r²SCAN predicts that PtGeO (Pca21, No. 29) has a B_0 of 164 GPa.

PBEsol gives In3Pu (Pm-3m, No. 221) (remark: not the ground state) a B_0 of 66 GPa.

SevenNet-0 (machine-learned potential) predicts that CuRhW2Nb4 (R-3m, No. 166) has a B_0 of 200 GPa.

MACE-MPA-0 (machine-learned potential) predicts that SrCaHf2O6 (P4/mmm) has a B_0 of 167 GPa.